NbCo3S4 [P-43m] by SCAN (remark: not the ground state) → density of states within about 0.2 eV of the Fermi level 0.349 states/eV per atom, spin polarisation near the Fermi level -100 %, largest spin moment on one atom 2.020 μB
CaAuInGa [C2/m], P = 1.5 GPa by HSE06 → density of states within about 0.2 eV of the Fermi level 0.241 states/eV per atom